Computed values

[r2SCAN] K2LaBiSe4 in P2/m: mass density = 4.886 g/cm3, avg. NN distance r_NN = 3.075 Å, a-axis lattice constant = 7.551 Å, b = 4.367 Å, unit-cell edge length c = 8.051 Å, lattice angle β of the conventional cell = 108.3 degrees
[r2SCAN] Na3H2F in Immm, at 1.5 GPa (remark: without LO-TO splitting): maximum zone-center phonon frequency (no LO-TO splitting) = 904 1/cm